First-principles data

Crystal	Symmetry	Case	Theory	Result
Ga2MoWO8F2	P-4m2	-0.8% uniaxial strain along [100]	DSH	calculated band gap 6.72 eV
CdKNaTe₂	I-4m2	-	vdW-DF3-opt1	elastic constant C13 10.82 GPa; elastic constant C33 39.05 GPa; elastic constant C44 0.98 GPa; Poisson's ratio (Hill average) 0.386
AlBiO₃	C2/m	-	r2SCAN	volume 12.2 Å³/atom
Ir₂NbNi₄Ta₅	I4/mmm	-	r2SCAN	volume 14.7 Å³/atom